Simulation summary

* beta-Si3N4 (P6_3/m, No. 176), nitrogen on the silicon site, μ_tot(q = -1) = 0 μB, μ_tot(q = -2) = 1 μB: r2SCAN + one-dimensional multiphonon theory with HSE06 coupling (remark: other routes probably dominate; such values missed their lab check badly, and real capture can be far faster) hole trapping cross-section at room temperature, direct multiphonon mechanism, trap charge -2 before capture 3.5e-17 cm²
* InGaZnO4 (indium gallium zinc oxide) (P2/m, No. 10), tungsten on the indium site, cations ordered, In site, first shell of 6 O with mean distance 2.19 Å, m_tot = 0 μB at q = +3 and 1 μB at q = +2: HSE06 + one-dimensional multiphonon theory (remark: near or past the s-wave limit, so it only shows fast capture; such values missed their lab check badly, and real capture can be far faster) direct nonradiative multiphonon electron capture cross section at room temperature, initial charge state +3 4.5e-13 cm², direct nonradiative multiphonon electron capture cross section at T = 150 K, initial charge state +3 9.2e-13 cm², direct nonradiative multiphonon electron capture cross section at T = 450 K, initial charge state +3 2.9e-13 cm², electron trapping coefficient at room temperature via direct multiphonon emission, trap charge state +3 prior to capture 1.1e-05 cm³/s, Eσ for electron capture near 300 K, initial charge state q = +3 -0.03 eV
* cubic In2O3, nickel on the indium site, In sublattice position coordinated by 6 O atoms, mean separation 2.18 Å, total spin magnetization 0 μB (charge state +1), 1 μB (charge state 0): HISS + one-dimensional multiphonon theory with HSE06 coupling (remark: a lower electronic state was found; the host also self-traps holes; other routes probably dominate; such values missed their lab check badly, and real capture can be far faster) hole trapping cross-section at room temperature, direct multiphonon mechanism, trap charge 0 before capture 2.8e-16 cm²
* Si, hafnium interstitial, μ_tot(q = +2) = 2 μB, μ_tot(q = +1) = 3 μB: DD-r2SCAN + one-dimensional multiphonon theory with HSE06 coupling (remark: the spin is unsure; from an extrapolated curve; other routes probably dominate; such values missed their lab check badly, and real capture can be far faster) hole trapping cross-section at room temperature, direct multiphonon mechanism, trap charge +1 before capture 5.3e-19 cm²
* baddeleyite-type HfO2, bromine on the oxygen site, O sublattice position coordinated by 3 Hf atoms, mean separation 2.08 Å, total spin magnetization 0 μB (charge state +1), 1 μB (charge state 0): HSE06 + one-dimensional multiphonon theory (remark: from an extrapolated curve; near or past the s-wave limit, so it only shows fast capture; such values missed their lab check badly, and real capture can be far faster) direct nonradiative multiphonon electron capture cross section at room temperature, initial charge state +1 7.7e-13 cm², direct nonradiative multiphonon electron capture cross section at T = 150 K, initial charge state +1 1.6e-12 cm², direct nonradiative multiphonon electron capture cross section at T = 450 K, initial charge state +1 4.9e-13 cm², electron trapping coefficient at room temperature via direct multiphonon emission, trap charge state +1 prior to capture 7.3e-06 cm³/s, Eσ for electron capture near 300 K, initial charge state q = +1 -0.03 eV
* GaN (gallium nitride), hydrogen interstitial next to a nitrogen-site vacancy, μ_tot(q = +1) = 1 μB, μ_tot(q = 0) = 0 μB: HISS + one-dimensional multiphonon theory with HSE06 coupling (remark: one charge is never the lowest (negative U); such values missed their lab check badly, and real capture can be far faster) hole trapping cross-section at room temperature, direct multiphonon mechanism, trap charge 0 before capture 2.3e-20 cm²
* alpha-quartz SiO2 (P3_221, No. 154), chromium on the silicon site, μ_tot(q = +1) = 1 μB, μ_tot(q = 0) = 2 μB: HISS + one-dimensional multiphonon theory with HSE06 coupling (remark: depends on where the coupling is taken; such values missed their lab check badly, and real capture can be far faster) hole trapping cross-section at room temperature, direct multiphonon mechanism, trap charge 0 before capture 2.8e-16 cm²
* 4H-SiC (P6_3mc, No. 186), gold interstitial, net magnetization 1 μB (q = +2), 0 μB (q = +1), metastable geometry for q = +1: HSE06 + one-dimensional multiphonon theory (remark: from an extrapolated curve; depends on where the coupling is taken; such values missed their lab check badly, and real capture can be far faster) hole trapping cross-section at room temperature, direct multiphonon mechanism, trap charge +1 before capture 1.3e-17 cm², hole trapping cross-section at 150 K, direct multiphonon mechanism, trap charge +1 before capture 1.9e-18 cm², hole trapping cross-section at 450 K, direct multiphonon mechanism, trap charge +1 before capture 3e-17 cm², direct multiphonon rate coefficient for hole capture at room temperature into the defect with initial charge q = +1 1.2e-10 cm³/s, activation energy of the hole capture cross section near 300 K for charge state +1 0.06 eV
* β-Ga2O3, chromium on the gallium site, Ga site with 6 O ligands, mean bond length 2.00 Å, net spin moment 1 μB when the charge is +2 and 2 μB when it is +1, metastable geometry at charge +2: HISS + one-dimensional multiphonon theory with HSE06 coupling (remark: may be a broken-symmetry spin state; the carrier changes its orbital on the way; the host also self-traps holes; the repulsion is overstated; such values missed their lab check badly, and real capture can be far faster) hole trapping cross-section at room temperature, direct multiphonon mechanism, trap charge +1 before capture 2.9e-21 cm²
* monoclinic ZrO2, lithium on the zirconium site, μ_tot(q = 0) = 1 μB, μ_tot(q = -1) = 0 μB: HISS + one-dimensional multiphonon theory with HSE06 coupling (remark: the host also self-traps holes; from an extrapolated curve; near or past the s-wave limit, so it only shows fast capture; such values missed their lab check badly, and real capture can be far faster) hole trapping cross-section at room temperature, direct multiphonon mechanism, trap charge -1 before capture 4.4e-13 cm²